First-principles data

cadmium indium aluminum oxide CdInAlO4 in Imma, (001) biaxial strain, ε = +1.2%; PET-OMat-S (machine-learned potential); energy relative to the unstrained structure: 1.668 meV atom⁻¹; mean in-plane stress σ∥ (positive = tensile): 1.741 GPa
TiTaAl4 intermetallic in Imma, +3% strain along the [010] axis, no transverse cell relaxation; MACE-MPA-0 (machine-learned potential); energy relative to the unstrained structure: 7.948 meV atom⁻¹; uniaxial stress σ (positive in tension): 5.173 GPa
scandium indium aluminum nitride Sc4InAl2N7 in R3m, -0.75% uniaxial deformation along [1-100]; DFT-PBE; energy relative to the unstrained structure: 0.664 meV atom⁻¹; uniaxial stress σ (positive in tension): -2.485 GPa
tungsten molybdenum sulfide W2MoS6 in P3m1, (0001) biaxial strain, ε = +1.5%; PET-MAD-S 1.6+D3(BJ) (machine-learned potential); energy relative to the unstrained structure: 7.909 meV atom⁻¹; mean in-plane stress σ∥ (positive = tensile): 4.635 GPa
FeCoPtNi intermetallic in Pmmm, (001) biaxial strain, ε = -1.6%; EAM (force field); energy relative to the unstrained structure: 2.639 meV atom⁻¹; mean in-plane stress σ∥ (positive = tensile): -2.388 GPa
NbMoAl10 intermetallic in R-3, -3% uniaxial deformation along [0001]; PET-OMat-S (machine-learned potential); energy relative to the unstrained structure: 8.040 meV atom⁻¹; uniaxial stress σ (positive in tension): -5.625 GPa
GePt4Si3 in Pmc2_1, +1% uniaxial deformation along [010]; DFT-PBE; energy relative to the unstrained structure: 0.749 meV atom⁻¹; uniaxial stress σ (positive in tension): 1.625 GPa
As2In3P in P3m1, (0001) biaxial strain, ε = +1.5%; GFN1-xTB (tight binding); energy relative to the unstrained structure: 3.473 meV atom⁻¹; mean in-plane stress σ∥ (positive = tensile): 1.334 GPa
GeSi in Pmma, (010) biaxial strain, ε = -1%; GFN1-xTB (tight binding); energy relative to the unstrained structure: 2.158 meV atom⁻¹; mean in-plane stress σ∥ (positive = tensile): -1.485 GPa
zirconium tin carbide ZrSn3C4 in P-43m, +1.5% strain along the [001] axis, no transverse cell relaxation; SevenNet-0 (machine-learned potential); energy relative to the unstrained structure: 2.306 meV atom⁻¹; uniaxial stress σ (positive in tension): 2.974 GPa
rutile SnO2 in P42/mnm, -0.8% uniaxial strain along [001]; MACE-MPA-0 (machine-learned potential); energy relative to the unstrained structure: 0.665 meV atom⁻¹; uniaxial stress σ (positive in tension): -2.123 GPa
CHf4N3 in Pmmm, -1.2% uniaxial deformation along [001]; SevenNet-l3i5 (machine-learned potential); energy relative to the unstrained structure: 1.694 meV atom⁻¹; uniaxial stress σ (positive in tension): -3.797 GPa
AlN in F-43m, +1% uniaxial strain along [001]; MEAM (force field); energy relative to the unstrained structure: 0.359 meV atom⁻¹; uniaxial stress σ (positive in tension): 1.131 GPa
bismuth ruthenium iron oxide Bi2RuFeO6 in R3, (0001) biaxial strain, ε = +1.6%; MACE-MPA-0 (machine-learned potential); energy relative to the unstrained structure: -1.098 meV atom⁻¹; mean in-plane stress σ∥ (positive = tensile): 1.484 GPa
Al2AsSb in R3m, +1% biaxial strain in the (0001) plane; PET-OMat-S+D3(BJ) (machine-learned potential); energy relative to the unstrained structure: 2.074 meV atom⁻¹; mean in-plane stress σ∥ (positive = tensile): 1.274 GPa
gallium aluminum antimonide GaAlSb2 in P3m1, -1.5% uniaxial deformation along [11-20]; PET-MAD-S 1.6 (machine-learned potential); energy relative to the unstrained structure: 1.600 meV atom⁻¹; uniaxial stress σ (positive in tension): -1.183 GPa
Ge3O8Zr in C222, (100) biaxial strain, ε = -3%; PET-OMat-S (machine-learned potential); energy relative to the unstrained structure: 15.63 meV atom⁻¹; mean in-plane stress σ∥ (positive = tensile): -7.232 GPa
PbSnSeTe in P4/mmm, -1% biaxial strain in the (001) plane; revTPSS; energy relative to the unstrained structure: 2.575 meV atom⁻¹; mean in-plane stress σ∥ (positive = tensile): -1.390 GPa
Ga3InSe2Te2 in P3m1, (0001) biaxial strain, ε = -2.4%; SevenNet-0+D3(BJ) (machine-learned potential); energy relative to the unstrained structure: 7.719 meV atom⁻¹; mean in-plane stress σ∥ (positive = tensile): -1.891 GPa
hafnium zirconium titanium silicide HfZr2TiSi4 in Pm, (001) biaxial strain, ε = -3%; PET-OMAD-S (machine-learned potential); energy relative to the unstrained structure: 29.82 meV atom⁻¹; mean in-plane stress σ∥ (positive = tensile): -10.12 GPa
vanadium lead sulfide VPbS2 in P6_3/mmc, -3% biaxial strain in (11-20), no Poisson relaxation; DFT-r2SCAN; energy relative to the unstrained structure: 26.74 meV atom⁻¹; mean in-plane stress σ∥ (positive = tensile): -7.426 GPa
yttrium chromium manganese oxide Y2CrMnO6 in P-6m2, (10-10) biaxial strain, ε = +2.4%; MACE-MPA-0 (machine-learned potential); energy relative to the unstrained structure: 9.450 meV atom⁻¹; mean in-plane stress σ∥ (positive = tensile): 4.738 GPa
ilmenite-type magnesium metagermanate, -0.75% uniaxial deformation along [11-20]; DFT (LDA); energy relative to the unstrained structure: 0.561 meV atom⁻¹; uniaxial stress σ (positive in tension): -2.280 GPa
lead zirconate titanate 50/50 (Pb2ZrTiO6) in I4/m, (110) biaxial strain, ε = -1%; PET-OMat-S (machine-learned potential); energy relative to the unstrained structure: 2.660 meV atom⁻¹; mean in-plane stress σ∥ (positive = tensile): -3.233 GPa